Calculated properties

* rhombohedral Au₃In₃Sn (space group R3̄): PET-OMat-S (machine-learned potential) modulus of rigidity (Hill average) 6.40 GPa, E_Hill 18.46 GPa, single-crystal elastic constant C11 66.71 GPa, single-crystal elastic constant C12 56.04 GPa, single-crystal elastic constant C13 44.24 GPa, single-crystal elastic constant C33 55.99 GPa
* tetragonal SrCaCu₂Cl₈ (space group I422): PET-OMat-S (machine-learned potential) modulus of rigidity (Hill average) 11.91 GPa, E_Hill 32.23 GPa, ω_max(Γ) of the simulation cell 271.3 cm-1, SrCuCl₄–CaCuCl₄ mixing energy (I4/mcm endmembers as reference) 1.808 meV per atom, polycrystalline Poisson's ratio ν (Hill average) 0.353, polycrystalline P-wave velocity 4.140 km/s
* orthorhombic Y₃AlSe₂ (space group Immm): PET-MAD-S 1.6 (machine-learned potential) modulus of rigidity (Hill average) 45.13 GPa, E_Hill 109.5 GPa, polycrystalline Poisson's ratio ν (Hill average) 0.213, polycrystalline P-wave velocity 5.045 km/s, polycrystalline transverse sound velocity 3.046 km/s, elastic-constant Debye temperature TD 339.8 K
* tetragonal RhPt₄ (space group I4/m): MACE-MPA-0 (machine-learned potential) modulus of rigidity (Hill average) 68.71 GPa, E_Hill 188.6 GPa, single-crystal elastic constant C11 324.1 GPa, single-crystal elastic constant C12 199.6 GPa, single-crystal elastic constant C13 215.8 GPa, single-crystal elastic constant C33 311.4 GPa
* tetragonal LaRhNiAl₂ (space group P4/nmm): MACE-MPA-0 (machine-learned potential) modulus of rigidity (Hill average) 28.49 GPa, E_Hill 76.69 GPa, single-crystal elastic constant C11 130.2 GPa, single-crystal elastic constant C12 49.57 GPa, single-crystal elastic constant C13 68.63 GPa, single-crystal elastic constant C33 111.9 GPa
* orthorhombic Li₂SiSe₂S (space group Cmc2₁): PBEsol modulus of rigidity (Hill average) 12.32 GPa, E_Hill 32.98 GPa, polycrystalline Poisson's ratio ν (Hill average) 0.339, polycrystalline P-wave velocity 4.102 km/s, polycrystalline transverse sound velocity 2.026 km/s, elastic-constant Debye temperature TD 243.9 K
* monoclinic LaRhGe (space group C2/m): PET-OMat-S (machine-learned potential) modulus of rigidity (Hill average) 28.10 GPa, E_Hill 74.88 GPa, polycrystalline Poisson's ratio ν (Hill average) 0.333, polycrystalline P-wave velocity 3.805 km/s, polycrystalline transverse sound velocity 1.906 km/s, elastic-constant Debye temperature TD 225.4 K
* cubic ZnInSn (space group F4̄3m): PBEsol modulus of rigidity (Hill average) 3.36 GPa, E_Hill 9.88 GPa, single-crystal elastic constant C11 72.18 GPa, single-crystal elastic constant C12 44.13 GPa, single-crystal elastic constant C44 0.50 GPa, polycrystalline Poisson's ratio ν (Hill average) 0.469
* tetragonal Ta₅VCr₂ (space group I4/mmm): MACE-MPA-0 (machine-learned potential) modulus of rigidity (Hill average) 66.87 GPa, E_Hill 181.9 GPa, ω_max(Γ) of the simulation cell 252.0 cm-1, V₃Cr–Ta₃Cr mixing energy (P4/mmm endmembers as reference) 23.97 meV per atom, polycrystalline Poisson's ratio ν (Hill average) 0.360, polycrystalline P-wave velocity 4.716 km/s
* orthorhombic CdHg₄S₂Se₃ (space group Imm2): Stillinger-Weber (force field) modulus of rigidity (Hill average) 23.13 GPa, E_Hill 61.26 GPa, polycrystalline Poisson's ratio ν (Hill average) 0.324, polycrystalline P-wave velocity 3.435 km/s, polycrystalline transverse sound velocity 1.752 km/s, elastic-constant Debye temperature TD 195.3 K
* SrMg2Au4Al (space group R-3m): MACE-MPA-0 (machine-learned potential) modulus of rigidity (Hill average) 20.48 GPa, E_Hill 54.42 GPa, single-crystal elastic constant C11 101.7 GPa, single-crystal elastic constant C12 48.83 GPa, single-crystal elastic constant C13 40.75 GPa, single-crystal elastic constant C33 50.70 GPa
* NaMgCuF6 (space group P312): SevenNet-l3i5 (machine-learned potential) modulus of rigidity (Hill average) 19.48 GPa, E_Hill 50.22 GPa, single-crystal elastic constant C11 88.57 GPa, single-crystal elastic constant C12 39.58 GPa, single-crystal elastic constant C13 23.27 GPa, single-crystal elastic constant C33 41.42 GPa
* tetragonal AgBO₂ (space group I4̄2d): PBEsol modulus of rigidity (Hill average) 83.57 GPa, E_Hill 221.1 GPa, single-crystal elastic constant C11 339.1 GPa, single-crystal elastic constant C12 137.2 GPa, single-crystal elastic constant C13 164.1 GPa
* K4CdP2 (space group R-3m): PET-OMat-S (machine-learned potential) modulus of rigidity (Hill average) 7.68 GPa, E_Hill 19.85 GPa, single-crystal elastic constant C11 27.89 GPa, single-crystal elastic constant C12 8.79 GPa, single-crystal elastic constant C13 8.74 GPa, single-crystal elastic constant C33 36.53 GPa
* tetragonal CdIn₂GeN₄ (space group I4̄2m): MACE-MPA-0+D3(BJ) (machine-learned potential) modulus of rigidity (Hill average) 46.78 GPa, E_Hill 125.3 GPa, single-crystal elastic constant C11 193.8 GPa, single-crystal elastic constant C12 121.9 GPa, single-crystal elastic constant C13 114.8 GPa, single-crystal elastic constant C33 127.8 GPa
* V2MoSi (space group Ama2): PET-MAD-S 1.6 (machine-learned potential) modulus of rigidity (Hill average) 123.2 GPa, E_Hill 310.9 GPa, polycrystalline Poisson's ratio ν (Hill average) 0.262, polycrystalline P-wave velocity 7.371 km/s, polycrystalline transverse sound velocity 4.189 km/s, elastic-constant Debye temperature TD 584.4 K